We ran HSE06+D3(BJ) on Sn3S3Se2Te (space group No. 156) ((0001) biaxial strain, ε = -0.8%) (remark: doubtful: the average over energy may be far from the value at the Fermi level itself, and can even change the other way) and found that its density of states within about 0.2 eV of the Fermi level is 0.096 states/eV per atom.